Relaxed structures from a DFT study of the reaction N-SiI3* + NH3 → N-SiI2(NH2)* + HI (co-reactant's ligand exchange; following N-H* + SiI4 → N-SiI3* + HI; the grafted Si is bonded to one NH of the surface) on β-Si3N4(0001) with 6.0 NH2 and 6.0 NH per nm²

They can include metastable forms, forms that only their symmetry keeps from distorting, and reference structures, such as a clean host or a free molecule. Many lattices were held, and may come from another functional. Learned potentials proposed many of the starting structures, and made any amorphous part.

A slab (44 H, 3 I, 69 N and 46 Si atoms), relaxed in r2SCAN+rVV10 with the first 60 atoms held:
162
Lattice="13.1581 0 0 -6.5791 11.3953 0 0 0 25" pbc="T T F"
H 10.907 0.976 6
H 6.859 1.361 6
H 1.971 1.461 6
H 4.328 4.775 6
H 0.28 5.159 6
H 8.55 5.26 6
H -2.251 8.573 6
H 6.859 8.958 6
H 1.971 9.058 6
H 4.546 1.866 6.36
H -0.657 2.727 6.36
H 9.269 3.005 6.359
H -2.033 5.664 6.36
H 5.922 6.525 6.36
H 2.689 6.803 6.359
H 4.546 9.463 6.36
H -0.657 10.323 6.36
H -3.89 10.602 6.359
N 8.772 0 7.197
Si 10.487 0.212 7.197
Si 7.731 1.379 7.197
Si 1.52 2.207 7.197
N -0.203 2.392 7.197
N 4.609 2.426 7.197
N 8.752 2.779 7.197
N 2.193 3.798 7.197
Si 3.908 4.011 7.197
Si 1.152 5.177 7.197
Si 8.099 6.006 7.197
N -1.97 6.225 7.197
N 6.376 6.191 7.197
N 2.173 6.577 7.197
N -4.386 7.597 7.197
Si -2.672 7.809 7.197
Si 7.731 8.975 7.197
Si 1.52 9.804 7.197
N -0.203 9.989 7.197
N 4.609 10.023 7.197
N -4.406 10.375 7.197
N 4.386 0 8.649
N 10.985 1.02 8.649
N 1.97 1.372 8.649
N 6.783 1.406 8.649
Si 5.059 1.591 8.649
Si -1.152 2.42 8.649
Si 9.251 3.586 8.649
N -2.193 3.799 8.649
N 4.406 4.818 8.649
N 0.203 5.205 8.649
N 8.549 5.171 8.649
Si -1.52 5.389 8.649
Si 5.427 6.218 8.649
Si 2.672 7.384 8.649
N 4.386 7.597 8.649
N -2.173 8.617 8.649
N 1.97 8.969 8.649
N 6.782 9.003 8.649
Si 5.059 9.188 8.649
Si -1.152 10.017 8.649
Si -3.908 11.183 8.649
Si 10.492 0.2 10.101
Si 7.738 1.389 10.103
Si 1.505 2.208 10.101
N -0.219 2.39 10.092
N 4.619 2.414 10.093
N 8.76 2.79 10.091
N 2.192 3.8 10.129
Si 3.914 3.998 10.1
Si 1.158 5.189 10.1
Si 8.086 6.007 10.101
N -1.963 6.213 10.091
N 6.361 6.192 10.093
N 2.182 6.592 10.096
N -4.386 7.598 10.131
Si -2.665 7.798 10.102
Si 7.738 8.988 10.102
Si 1.504 9.801 10.107
N -0.219 9.986 10.097
N 4.613 10.007 10.096
N -4.4 10.39 10.094
N 2.192 11.39 10.139
N 4.384 0.001 11.643
N 10.986 1.001 11.552
N 1.954 1.378 11.553
N 6.797 1.418 11.555
Si 5.077 1.586 11.554
Si -1.163 2.407 11.553
Si 9.248 3.601 11.551
N -2.191 3.798 11.639
N 4.408 4.805 11.551
N 0.215 5.23 11.551
N 8.531 5.173 11.552
Si -1.508 5.386 11.552
Si 5.42 6.206 11.554
Si 2.673 7.397 11.554
N -2.167 8.6 11.557
N 1.941 8.967 11.576
N 6.794 9.019 11.556
Si 5.077 9.188 11.559
Si -1.168 10.007 11.558
Si -3.914 11.2 11.556
N 4.388 7.599 11.653
N -0.15 2.428 12.927
N 4.562 2.452 12.931
N 8.76 2.723 12.928
N -2.027 6.25 12.93
N 6.424 6.217 12.933
N -0.167 10.038 12.945
N 4.557 10.062 12.937
N -4.408 10.324 12.937
Si 10.474 0.244 13.025
Si 7.718 1.375 13.026
Si 1.541 2.211 13.016
Si 3.902 4.02 13.013
Si 1.134 5.151 13.014
Si 8.119 6.004 13.017
N 2.194 6.516 12.956
Si -2.686 7.824 13.019
Si 7.724 8.96 13.02
Si 1.52 9.826 13.027
N 8.767 0.001 13.213
N 2.197 3.803 13.174
N 8.768 7.595 13.176
H 4.153 1.82 13.621
H 9.52 2.674 13.611
H -0.487 3.113 13.607
H -2.449 5.615 13.611
H 3.013 6.345 13.554
H 6.085 6.897 13.615
H -3.65 10.276 13.62
H -0.513 10.72 13.622
H 4.254 9.431 13.673
H 1.9 7.844 14.085
N 10.912 1.194 14.389
N 6.711 1.332 14.416
N 2.106 1.384 14.422
N 4.337 4.944 14.402
N 0.107 5.07 14.393
N 8.682 5.172 14.419
N -2.253 8.728 14.42
N 1.954 8.839 14.413
N 6.722 8.885 14.424
H 11.893 1.405 14.511
H -0.565 5.818 14.505
H 1.796 0.432 14.562
H 6.048 2.08 14.553
H 8.38 4.217 14.559
H 5.311 5.161 14.556
H -1.279 8.956 14.568
H 6.098 9.656 14.615
H 10.49 0.898 15.26
H 7.152 1.048 15.28
H 2.053 1.921 15.277
H 3.853 4.722 15.261
H 0.603 4.91 15.261
H 8.646 5.704 15.279
H -2.688 8.427 15.282
H 7.196 8.591 15.268
Si 2.013 8.968 16.078
I 4.032 10.05 17.004
I 2.045 6.731 17.113
I 0.113 10.164 17.098

A slab (44 H, 3 I, 69 N and 46 Si atoms), relaxed in r2SCAN+rVV10 with the first 60 atoms held:
162
Lattice="13.1581 0 0 -6.5791 11.3953 0 0 0 25" pbc="T T F"
H 10.907 0.976 6
H 6.859 1.361 6
H 1.971 1.461 6
H 4.328 4.775 6
H 0.28 5.159 6
H 8.55 5.26 6
H -2.251 8.573 6
H 6.859 8.958 6
H 1.971 9.058 6
H 4.546 1.866 6.36
H -0.657 2.727 6.36
H 9.269 3.005 6.359
H -2.033 5.664 6.36
H 5.922 6.525 6.36
H 2.689 6.803 6.359
H 4.546 9.463 6.36
H -0.657 10.323 6.36
H -3.89 10.602 6.359
N 8.772 0 7.197
Si 10.487 0.212 7.197
Si 7.731 1.379 7.197
Si 1.52 2.207 7.197
N -0.203 2.392 7.197
N 4.609 2.426 7.197
N 8.752 2.779 7.197
N 2.193 3.798 7.197
Si 3.908 4.011 7.197
Si 1.152 5.177 7.197
Si 8.099 6.006 7.197
N -1.97 6.225 7.197
N 6.376 6.191 7.197
N 2.173 6.577 7.197
N -4.386 7.597 7.197
Si -2.672 7.809 7.197
Si 7.731 8.975 7.197
Si 1.52 9.804 7.197
N -0.203 9.989 7.197
N 4.609 10.023 7.197
N -4.406 10.375 7.197
N 4.386 0 8.649
N 10.985 1.02 8.649
N 1.97 1.372 8.649
N 6.783 1.406 8.649
Si 5.059 1.591 8.649
Si -1.152 2.42 8.649
Si 9.251 3.586 8.649
N -2.193 3.799 8.649
N 4.406 4.818 8.649
N 0.203 5.205 8.649
N 8.549 5.171 8.649
Si -1.52 5.389 8.649
Si 5.427 6.218 8.649
Si 2.672 7.384 8.649
N 4.386 7.597 8.649
N -2.173 8.617 8.649
N 1.97 8.969 8.649
N 6.782 9.003 8.649
Si 5.059 9.188 8.649
Si -1.152 10.017 8.649
Si -3.908 11.183 8.649
Si 10.492 0.2 10.103
Si 7.739 1.39 10.102
Si 1.504 2.208 10.101
N -0.221 2.391 10.094
N 4.617 2.415 10.091
N 8.762 2.79 10.093
N 2.191 3.8 10.129
Si 3.913 3.998 10.099
Si 1.157 5.19 10.102
Si 8.086 6.006 10.102
N -1.962 6.211 10.094
N 6.361 6.19 10.093
N 2.181 6.593 10.097
N -4.386 7.597 10.13
Si -2.665 7.797 10.101
Si 7.739 8.987 10.101
Si 1.504 9.801 10.107
N -0.219 9.986 10.095
N 4.614 10.008 10.096
N -4.401 10.39 10.092
N 2.192 11.391 10.137
Si 5.076 1.584 11.549
N 4.382 0.001 11.634
N 10.988 0.999 11.558
N 1.949 1.378 11.553
N 6.796 1.422 11.552
Si -1.165 2.406 11.557
Si 9.247 3.601 11.555
N -2.192 3.799 11.645
N 4.409 4.802 11.552
N 0.217 5.231 11.557
N 8.53 5.173 11.554
Si -1.507 5.388 11.557
Si 5.42 6.204 11.554
Si 2.674 7.4 11.553
N 4.389 7.597 11.648
N -2.168 8.6 11.553
N 1.939 8.968 11.578
N 6.796 9.019 11.555
Si 5.079 9.184 11.555
Si -1.171 10.008 11.552
Si -3.915 11.201 11.552
N -0.154 2.427 12.933
N 4.554 2.444 12.926
N 8.757 2.722 12.934
N 6.422 6.219 12.936
N -2.019 6.255 12.936
N -0.172 10.042 12.937
N 4.553 10.05 12.933
N -4.403 10.326 12.933
Si 10.475 0.232 13.028
Si 7.714 1.373 13.024
Si 1.538 2.21 13.017
Si 3.901 4.013 13.01
Si 1.141 5.155 13.019
Si 8.118 6.007 13.019
N 2.201 6.52 12.957
Si -2.685 7.828 13.018
Si 7.728 8.965 13.017
Si 1.513 9.833 13.026
N 8.767 0.004 13.2
N 2.196 3.801 13.171
N 8.769 7.597 13.175
H 4.138 1.811 13.611
H 9.511 2.678 13.621
H -0.496 3.101 13.62
H -2.432 5.622 13.623
H 3.02 6.35 13.555
H 6.084 6.903 13.616
H -3.645 10.277 13.616
H -0.519 10.725 13.613
H 4.25 9.414 13.666
H 1.887 7.866 14.074
N 10.931 1.135 14.418
N 6.692 1.312 14.404
N 2.106 1.383 14.421
N 4.334 4.925 14.403
N 0.139 5.092 14.417
N 8.679 5.176 14.423
N -2.257 8.745 14.414
N 1.934 8.859 14.417
N 6.733 8.899 14.423
H 11.911 1.348 14.541
H 6.019 2.054 14.528
H 5.304 5.166 14.549
H -0.523 5.846 14.544
H 1.802 0.429 14.559
H 8.369 4.225 14.567
H -1.275 8.94 14.56
H 6.103 9.667 14.609
H 10.492 0.848 15.283
H 7.144 1.056 15.272
H 2.057 1.917 15.278
H 3.866 4.687 15.266
H 0.641 4.917 15.28
H 8.646 5.712 15.28
H -2.682 8.423 15.273
H 7.206 8.61 15.268
Si 2.041 8.883 16.083
I 4.089 7.748 16.851
I 2.08 11.108 17.127
I 0.184 7.688 17.201

A slab (47 H, 3 I, 70 N and 46 Si atoms), relaxed in r2SCAN+rVV10 with the first 60 atoms held:
166
Lattice="13.1581 0 0 -6.5791 11.3953 0 0 0 25" pbc="T T F"
H 10.907 0.976 6
H 6.859 1.361 6
H 1.971 1.461 6
H 4.328 4.775 6
H 0.28 5.159 6
H 8.55 5.26 6
H -2.251 8.573 6
H 6.859 8.958 6
H 1.971 9.058 6
H 4.546 1.866 6.36
H -0.657 2.727 6.36
H 9.268 3.005 6.359
H -2.033 5.664 6.36
H 5.922 6.525 6.36
H 2.69 6.803 6.359
H 4.546 9.463 6.36
H -0.657 10.323 6.36
H -3.89 10.602 6.359
N 8.772 0 7.197
Si 10.487 0.212 7.197
Si 7.731 1.378 7.197
Si 1.52 2.207 7.197
N -0.203 2.392 7.197
N 4.609 2.426 7.197
N 8.752 2.779 7.197
N 2.193 3.798 7.197
Si 3.908 4.011 7.197
Si 1.152 5.177 7.197
Si 8.099 6.006 7.197
N -1.97 6.225 7.197
N 6.376 6.19 7.197
N 2.173 6.577 7.197
N -4.386 7.597 7.197
Si -2.672 7.809 7.197
Si 7.731 8.975 7.197
Si 1.52 9.804 7.197
N -0.203 9.989 7.197
N 4.609 10.023 7.197
N -4.406 10.375 7.197
N 4.386 0 8.649
N 10.985 1.02 8.649
N 1.97 1.372 8.649
N 6.782 1.406 8.649
Si 5.059 1.591 8.649
Si -1.152 2.42 8.649
Si 9.251 3.586 8.649
N -2.193 3.798 8.649
N 4.406 4.818 8.649
N 0.203 5.205 8.649
N 8.549 5.171 8.649
Si -1.52 5.39 8.649
Si 5.427 6.218 8.649
Si 2.672 7.384 8.649
N 4.386 7.597 8.649
N -2.173 8.617 8.649
N 1.97 8.969 8.649
N 6.782 9.003 8.649
Si 5.059 9.188 8.649
Si -1.152 10.017 8.649
Si -3.908 11.183 8.649
Si 10.49 0.196 10.098
Si 7.739 1.386 10.101
Si 1.509 2.213 10.098
N -0.217 2.393 10.091
N 4.617 2.414 10.092
N 8.76 2.79 10.091
N 2.192 3.804 10.13
Si 3.915 3.999 10.101
Si 1.157 5.192 10.1
Si 8.087 6.008 10.101
N -1.962 6.212 10.095
N 6.361 6.193 10.094
N 2.18 6.594 10.096
N -4.383 7.599 10.134
Si -2.661 7.8 10.105
Si 7.735 8.985 10.105
Si 1.504 9.798 10.113
N -0.22 9.988 10.095
N 4.615 10.005 10.099
N -4.401 10.387 10.094
N 2.191 11.388 10.132
N 10.979 1.003 11.544
N 1.964 1.384 11.546
Si -1.168 2.4 11.544
Si -3.915 11.203 11.547
N 4.382 0.004 11.643
N 6.799 1.42 11.552
Si 5.081 1.589 11.551
Si 9.245 3.599 11.552
N -2.192 3.796 11.647
N 4.413 4.8 11.552
N 0.212 5.226 11.555
N 8.535 5.175 11.553
Si -1.511 5.384 11.555
Si 5.417 6.205 11.556
Si 2.669 7.399 11.556
N -2.151 8.598 11.564
N 1.932 8.965 11.585
N 6.793 9.011 11.56
Si 5.074 9.188 11.567
Si -1.161 10.017 11.556
N 4.385 7.597 11.655
N -0.139 2.402 12.906
N 4.575 2.452 12.931
N 8.756 2.729 12.934
N -2.035 6.239 12.947
N 6.423 6.214 12.935
N 2.19 6.494 12.939
N -0.169 10.077 12.949
N 4.563 10.064 12.944
N -4.429 10.332 12.925
Si 10.474 0.243 13.022
Si 7.724 1.374 13.024
Si 1.551 2.2 13.014
Si 3.916 4.02 13.022
Si 1.152 5.127 13.006
Si 8.113 6.005 13.016
Si -2.686 7.827 13.024
Si 7.715 8.958 13.03
Si 1.526 9.819 13.056
N 8.77 0.003 13.196
N 2.21 3.786 13.173
N -4.387 7.596 13.18
H 4.203 1.819 13.638
H 9.52 2.677 13.612
H -2.57 5.618 13.563
H 2.991 6.374 13.57
H 6.076 6.885 13.623
H -0.448 10.857 13.555
H -0.585 2.888 13.674
H 4.238 9.449 13.69
H -3.747 10.422 13.67
H 1.804 7.858 14.04
H -0.782 5.41 14.338
N 10.922 1.215 14.379
N 6.717 1.308 14.413
N 2.076 1.377 14.437
N 4.338 4.925 14.411
N 8.697 5.177 14.415
N 1.927 8.823 14.414
N 6.744 8.88 14.443
H -1.511 9.409 14.354
N 0.194 5.156 14.451
N -2.177 8.653 14.462
H 11.914 1.227 14.577
H 6.077 2.068 14.593
H 8.393 4.223 14.559
H 5.295 5.172 14.603
H 1.666 0.479 14.654
H 6.058 9.583 14.676
H 0.32 4.388 15.096
H -2.891 8.878 15.142
H 10.442 0.893 15.216
H 3.781 4.833 15.249
H 7.149 0.966 15.263
H 2.159 1.953 15.265
H 8.656 5.711 15.274
H 7.165 8.492 15.275
H 0.374 6.681 15.464
H -0.647 7.995 15.462
N 0.157 7.573 15.97
Si 1.699 8.735 16.107
H -0.174 7.313 16.898
I 3.812 10.185 16.861
I 2.764 6.724 17.331
I 0.134 10.351 17.319

A slab (47 H, 3 I, 70 N and 46 Si atoms), relaxed in r2SCAN+rVV10 with the first 60 atoms held:
166
Lattice="13.1581 0 0 -6.5791 11.3953 0 0 0 25" pbc="T T F"
H 10.907 0.976 6
H 6.859 1.361 6
H 1.971 1.461 6
H 4.328 4.775 6
H 0.28 5.159 6
H 8.55 5.26 6
H -2.251 8.573 6
H 6.859 8.958 6
H 1.971 9.058 6
H 4.546 1.866 6.36
H -0.657 2.727 6.36
H 9.268 3.005 6.359
H -2.033 5.664 6.36
H 5.922 6.525 6.36
H 2.69 6.803 6.359
H 4.546 9.463 6.36
H -0.657 10.323 6.36
H -3.89 10.602 6.359
N 8.772 0 7.197
Si 10.487 0.212 7.197
Si 7.731 1.378 7.197
Si 1.52 2.207 7.197
N -0.203 2.392 7.197
N 4.609 2.426 7.197
N 8.752 2.779 7.197
N 2.193 3.798 7.197
Si 3.908 4.011 7.197
Si 1.152 5.177 7.197
Si 8.099 6.006 7.197
N -1.97 6.225 7.197
N 6.376 6.19 7.197
N 2.173 6.577 7.197
N -4.386 7.597 7.197
Si -2.672 7.809 7.197
Si 7.731 8.975 7.197
Si 1.52 9.804 7.197
N -0.203 9.989 7.197
N 4.609 10.023 7.197
N -4.406 10.375 7.197
N 4.386 0 8.649
N 10.985 1.02 8.649
N 1.97 1.372 8.649
N 6.782 1.406 8.649
Si 5.059 1.591 8.649
Si -1.152 2.42 8.649
Si 9.251 3.586 8.649
N -2.193 3.798 8.649
N 4.406 4.818 8.649
N 0.203 5.205 8.649
N 8.549 5.171 8.649
Si -1.52 5.39 8.649
Si 5.427 6.218 8.649
Si 2.672 7.384 8.649
N 4.386 7.597 8.649
N -2.173 8.617 8.649
N 1.97 8.969 8.649
N 6.782 9.003 8.649
Si 5.059 9.188 8.649
Si -1.152 10.017 8.649
Si -3.908 11.183 8.649
Si 10.488 0.199 10.098
Si 7.737 1.39 10.104
Si 1.507 2.208 10.102
N -0.22 2.395 10.096
N 4.617 2.413 10.094
N 8.759 2.791 10.094
N 2.189 3.8 10.129
Si 3.912 3.998 10.099
Si 1.154 5.188 10.106
Si 8.088 6.008 10.104
N -1.956 6.21 10.1
N 6.362 6.187 10.093
N 2.181 6.59 10.091
N -4.383 7.597 10.124
Si -2.663 7.796 10.103
Si 7.741 8.986 10.104
Si 1.5 9.804 10.099
N -0.222 9.986 10.097
N 4.616 10.012 10.096
N -4.399 10.39 10.092
N 2.189 11.391 10.133
N 10.97 1.01 11.549
Si -1.175 2.41 11.547
Si 2.692 7.409 11.528
N 1.953 1.38 11.554
N 6.796 1.415 11.558
Si 5.075 1.579 11.552
Si 9.241 3.605 11.554
N -2.196 3.803 11.649
N 4.401 4.803 11.55
N 0.221 5.236 11.576
N 8.53 5.176 11.556
Si -1.506 5.391 11.57
Si 5.422 6.203 11.555
N 4.399 7.604 11.637
N -2.165 8.591 11.559
N 1.946 8.97 11.56
N 6.803 9.017 11.556
Si 5.093 9.191 11.555
Si -1.172 10.002 11.558
Si -3.92 11.196 11.558
N -2.198 11.392 11.643
N -0.158 2.411 12.919
N 4.568 2.443 12.933
N 8.749 2.724 12.931
N 6.412 6.2 12.94
N 2.233 6.523 12.93
N -0.162 10.032 12.939
N 4.563 10.07 12.923
N -4.419 10.328 12.936
Si 10.472 0.24 13.018
Si 7.712 1.373 13.032
Si 1.533 2.201 13.021
Si 3.903 4.008 13.009
Si 1.176 5.167 13.025
Si 8.107 5.998 13.029
N -2.011 6.249 12.963
Si -2.699 7.823 13.024
Si 7.718 8.959 13.042
Si 1.527 9.83 13.006
N 8.768 0.005 13.207
N 2.19 3.789 13.163
N 8.76 7.587 13.159
H 3.062 6.333 13.511
H 4.179 1.81 13.633
H 9.476 2.737 13.645
H -2.469 5.626 13.633
H -3.671 10.289 13.63
H -0.509 10.708 13.622
H -0.644 2.793 13.721
H 6.041 6.809 13.669
H 4.34 9.448 13.693
H 1.918 7.828 13.953
N 10.939 1.145 14.418
N 6.724 1.301 14.441
N 2.06 1.384 14.437
N 4.276 4.927 14.409
N 8.669 5.175 14.439
N -2.287 8.75 14.41
N 1.966 8.81 14.352
H -0.415 6.01 14.511
N 6.763 8.94 14.451
H 1.789 0.423 14.594
H 6.094 2.071 14.623
H 8.296 4.243 14.572
H 5.229 5.183 14.638
N 0.391 5.387 14.57
H -1.318 8.968 14.586
H 11.922 1.111 14.656
H 6.136 9.688 14.696
H 0.09 4.543 15.044
H 10.393 0.892 15.234
H 6.911 8.301 15.224
H 7.21 1.025 15.285
H 2.119 1.916 15.293
H 3.835 4.588 15.256
H 8.493 5.714 15.283
H -2.766 8.487 15.262
H 1.843 6.389 15.764
Si 2.025 8.782 16.006
H 3.447 6.806 16.34
N 2.399 7.022 16.389
I 5.725 6.475 17.141
I 3.741 10.09 17.11
I -0.044 9.203 17.257
H 2.149 6.793 17.352

A slab (47 H, 3 I, 70 N and 46 Si atoms), relaxed in r2SCAN+rVV10 with the first 60 atoms held:
166
Lattice="13.1581 0 0 -6.5791 11.3953 0 0 0 25" pbc="T T F"
H 10.907 0.976 6
H 6.859 1.361 6
H 1.971 1.461 6
H 4.328 4.775 6
H 0.28 5.159 6
H 8.55 5.26 6
H -2.251 8.573 6
H 6.859 8.958 6
H 1.971 9.058 6
H 4.546 1.866 6.36
H -0.657 2.727 6.36
H 9.268 3.005 6.359
H -2.033 5.664 6.36
H 5.922 6.525 6.36
H 2.69 6.803 6.359
H 4.546 9.463 6.36
H -0.657 10.323 6.36
H -3.89 10.602 6.359
N 8.772 0 7.197
Si 10.487 0.212 7.197
Si 7.731 1.378 7.197
Si 1.52 2.207 7.197
N -0.203 2.392 7.197
N 4.609 2.426 7.197
N 8.752 2.779 7.197
N 2.193 3.798 7.197
Si 3.908 4.011 7.197
Si 1.152 5.177 7.197
Si 8.099 6.006 7.197
N -1.97 6.225 7.197
N 6.376 6.19 7.197
N 2.173 6.577 7.197
N -4.386 7.597 7.197
Si -2.672 7.809 7.197
Si 7.731 8.975 7.197
Si 1.52 9.804 7.197
N -0.203 9.989 7.197
N 4.609 10.023 7.197
N -4.406 10.375 7.197
N 4.386 0 8.649
N 10.985 1.02 8.649
N 1.97 1.372 8.649
N 6.782 1.406 8.649
Si 5.059 1.591 8.649
Si -1.152 2.42 8.649
Si 9.251 3.586 8.649
N -2.193 3.798 8.649
N 4.406 4.818 8.649
N 0.203 5.205 8.649
N 8.549 5.171 8.649
Si -1.52 5.39 8.649
Si 5.427 6.218 8.649
Si 2.672 7.384 8.649
N 4.386 7.597 8.649
N -2.173 8.617 8.649
N 1.97 8.969 8.649
N 6.782 9.003 8.649
Si 5.059 9.188 8.649
Si -1.152 10.017 8.649
Si -3.908 11.183 8.649
Si 10.491 0.2 10.104
Si 7.736 1.389 10.104
Si 1.506 2.208 10.104
N -0.221 2.392 10.098
N 4.619 2.415 10.094
N 8.761 2.789 10.092
N 2.19 3.801 10.126
Si 3.913 3.998 10.102
Si 1.157 5.188 10.102
Si 8.089 6.008 10.1
N -1.963 6.209 10.095
N 6.365 6.19 10.091
N 2.183 6.589 10.09
N -4.382 7.598 10.131
Si -2.662 7.797 10.104
Si 7.742 8.989 10.101
Si 1.501 9.803 10.101
N -0.221 9.988 10.095
N 4.618 10.011 10.097
N -4.399 10.392 10.095
N 2.191 11.391 10.137
Si 2.689 7.403 11.532
N 4.38 0.005 11.64
N 10.981 0.997 11.564
N 1.949 1.385 11.558
N 6.797 1.42 11.558
Si 5.075 1.59 11.559
Si -1.166 2.401 11.557
Si 9.245 3.598 11.553
N 10.965 3.794 11.646
N 4.41 4.803 11.551
N 0.215 5.242 11.566
N 8.533 5.172 11.553
Si -1.51 5.383 11.557
Si 5.423 6.2 11.551
N 4.399 7.599 11.636
N -2.156 8.592 11.56
N 1.943 8.965 11.561
N 6.802 9.016 11.555
Si 5.087 9.185 11.553
Si -1.173 10.013 11.554
Si -3.919 11.208 11.558
N -0.152 2.413 12.932
N 4.567 2.455 12.939
N 8.761 2.718 12.933
N -2.033 6.231 12.95
N 6.424 6.216 12.933
N 2.232 6.515 12.933
N 4.561 10.046 12.934
N -0.169 10.053 12.934
N -4.41 10.328 12.935
Si 10.476 0.222 13.034
Si 7.717 1.37 13.03
Si 1.547 2.208 13.037
Si 3.908 4.025 13.024
Si 1.167 5.161 13.011
Si 8.114 6.005 13.015
Si -2.68 7.822 13.025
Si 7.732 8.961 13.02
Si 1.516 9.824 13.009
N 2.197 3.804 13.149
N -4.383 7.592 13.176
N 2.189 11.39 13.21
H 3.059 6.323 13.52
H 4.156 1.828 13.634
H 9.505 2.697 13.629
H -2.556 5.605 13.572
H 6.075 6.88 13.625
H -3.672 10.317 13.639
H -0.504 10.747 13.605
H -0.595 2.889 13.71
H 4.281 9.413 13.679
H 1.911 7.808 13.924
N 1.915 8.785 14.343
N 10.929 1.103 14.449
N 6.721 1.314 14.427
N 2.107 1.416 14.444
N 4.299 4.963 14.411
N 8.689 5.172 14.416
H -0.696 5.632 14.382
N -2.242 8.726 14.418
N 6.735 8.883 14.427
N 0.269 5.329 14.502
H 6.051 2.052 14.589
H 8.346 4.233 14.573
H 5.274 5.162 14.586
H -1.277 8.992 14.553
H 6.129 9.666 14.631
H 1.795 0.48 14.655
H 11.915 1.185 14.656
H 0.358 4.547 15.152
H 10.423 0.821 15.281
H 7.175 1.025 15.283
H 2.177 1.996 15.281
H 3.831 4.643 15.264
H 8.651 5.717 15.268
H -2.682 8.457 15.287
H 7.214 8.578 15.264
H 0.918 6.441 15.557
Si 1.871 8.698 15.997
N 1.41 6.984 16.387
H 2.156 6.294 16.663
I 4.001 9.127 17.116
I 0.169 10.051 17.125
H 0.764 6.935 17.176
I 2.305 3.886 17.334

A slab (47 H, 3 I, 70 N and 46 Si atoms), relaxed in r2SCAN+rVV10 with the first 60 atoms held:
166
Lattice="13.1581 0 0 -6.5791 11.3953 0 0 0 25" pbc="T T F"
H 10.907 0.976 6
H 6.859 1.361 6
H 1.971 1.461 6
H 4.328 4.775 6
H 0.28 5.159 6
H 8.55 5.26 6
H -2.251 8.573 6
H 6.859 8.958 6
H 1.971 9.058 6
H 4.546 1.866 6.36
H -0.657 2.727 6.36
H 9.268 3.005 6.359
H -2.033 5.664 6.36
H 5.922 6.525 6.36
H 2.69 6.803 6.359
H 4.546 9.463 6.36
H -0.657 10.323 6.36
H -3.89 10.602 6.359
N 8.772 0 7.197
Si 10.487 0.212 7.197
Si 7.731 1.378 7.197
Si 1.52 2.207 7.197
N -0.203 2.392 7.197
N 4.609 2.426 7.197
N 8.752 2.779 7.197
N 2.193 3.798 7.197
Si 3.908 4.011 7.197
Si 1.152 5.177 7.197
Si 8.099 6.006 7.197
N -1.97 6.225 7.197
N 6.376 6.19 7.197
N 2.173 6.577 7.197
N -4.386 7.597 7.197
Si -2.672 7.809 7.197
Si 7.731 8.975 7.197
Si 1.52 9.804 7.197
N -0.203 9.989 7.197
N 4.609 10.023 7.197
N -4.406 10.375 7.197
N 4.386 0 8.649
N 10.985 1.02 8.649
N 1.97 1.372 8.649
N 6.782 1.406 8.649
Si 5.059 1.591 8.649
Si -1.152 2.42 8.649
Si 9.251 3.586 8.649
N -2.193 3.798 8.649
N 4.406 4.818 8.649
N 0.203 5.205 8.649
N 8.549 5.171 8.649
Si -1.52 5.39 8.649
Si 5.427 6.218 8.649
Si 2.672 7.384 8.649
N 4.386 7.597 8.649
N -2.173 8.617 8.649
N 1.97 8.969 8.649
N 6.782 9.003 8.649
Si 5.059 9.188 8.649
Si -1.152 10.017 8.649
Si -3.908 11.183 8.649
Si 10.489 0.199 10.101
Si 7.737 1.389 10.103
Si 1.507 2.209 10.102
N -0.219 2.391 10.095
N 4.617 2.414 10.094
N 8.762 2.789 10.092
N 2.191 3.8 10.131
Si 3.913 3.998 10.101
Si 1.157 5.189 10.104
Si 8.087 6.008 10.101
N -1.959 6.211 10.097
N 6.362 6.188 10.093
N 2.181 6.59 10.091
N -4.384 7.598 10.129
Si -2.663 7.797 10.103
Si 7.74 8.988 10.102
Si 1.501 9.802 10.104
N -0.221 9.988 10.096
N 4.616 10.01 10.096
N -4.401 10.392 10.095
N 2.19 11.391 10.134
Si -1.169 2.403 11.549
Si 2.681 7.403 11.539
N 4.38 0.004 11.642
N 10.979 1.001 11.555
N 1.951 1.381 11.556
N 6.797 1.422 11.556
Si 5.077 1.588 11.554
Si 9.247 3.601 11.551
N -2.19 3.798 11.648
N 4.407 4.801 11.554
N 0.22 5.23 11.567
N 8.536 5.174 11.55
Si -1.503 5.387 11.561
Si 5.421 6.201 11.555
N 4.394 7.599 11.643
N -2.164 8.598 11.558
N 1.942 8.968 11.567
N 6.797 9.018 11.555
Si 5.081 9.186 11.556
Si -1.171 10.01 11.556
Si -3.917 11.201 11.558
N -0.154 2.405 12.925
N 4.565 2.454 12.933
N 8.758 2.722 12.929
N -2.021 6.245 12.948
N 6.425 6.208 12.935
N 2.218 6.51 12.931
N -0.169 10.045 12.937
N 4.56 10.055 12.935
N -4.412 10.327 12.939
Si 10.47 0.231 13.024
Si 7.716 1.373 13.029
Si 1.541 2.206 13.024
Si 3.902 4.021 13.021
Si 1.158 5.161 13.029
Si 8.119 6.003 13.015
Si -2.683 7.826 13.023
Si 7.725 8.958 13.021
Si 1.517 9.824 13.022
N 8.765 0.002 13.203
N 2.193 3.795 13.18
N 8.771 7.593 13.17
H 3.03 6.357 13.543
H 4.182 1.82 13.633
H 9.499 2.705 13.63
H -2.498 5.618 13.602
H 6.081 6.875 13.627
H -3.653 10.277 13.621
H -0.518 10.718 13.621
H -0.606 2.894 13.687
H 4.244 9.424 13.667
H 1.937 7.844 13.995
N 10.929 1.132 14.429
N 6.721 1.329 14.425
N 2.083 1.386 14.435
N 4.32 4.944 14.408
N 8.697 5.172 14.416
N -2.261 8.737 14.42
N 1.955 8.826 14.366
N 6.728 8.876 14.426
N 0.287 5.297 14.519
H -0.57 5.84 14.465
H 1.802 0.43 14.599
H 11.922 1.168 14.622
H 6.075 2.085 14.599
H 8.351 4.231 14.556
H 5.285 5.162 14.605
H -1.291 8.969 14.584
H 6.099 9.637 14.633
H 0.13 4.453 15.052
H 10.437 0.822 15.26
H 7.139 0.977 15.276
H 2.15 1.927 15.285
H 3.788 4.79 15.254
H 8.597 5.714 15.267
H -2.712 8.449 15.278
H 7.19 8.544 15.264
H 1.413 6.466 15.916
Si 1.974 8.738 16.033
N 1.985 7.108 16.477
H 5.337 7.485 17.137
I 4.008 9.75 17.087
I 0.147 10.053 17.102
H 2.031 6.839 17.448
I 6.279 6.193 17.492
